| compound | system | method | κ_Eckart (highest TS, 100 °C) | κ_Eckart (highest TS, 200 °C) | κ_Eckart (highest TS, 300 °C) | κ_Eckart (highest TS, 400 °C) |
|---|---|---|---|---|---|---|
| gas-phase ligand-exchange reaction SiBr4 + Zn(C2H5)2 → SiBr3CH2CH3 + Zn(C2H5)Br | - | ωB97M-V//ωB97X-D3(BJ) | 1 | 1 | 1 | 1 |
| gas-phase reaction Ru(cyclo[CHCHCHCHN])(EtCp) + Si(OH)4 → Ru(cyclo[CHCHCHCHN])(OSi(OH)3) + EtCpH | second reactant: a molecular model of a silanol, in a model with no Si-H; surface modeled: silica; EtCpH: 1-ethylcyclopentadiene | ωB97M-V//ωB97X-D3(BJ) | 1 | 1 | 1 | 1 |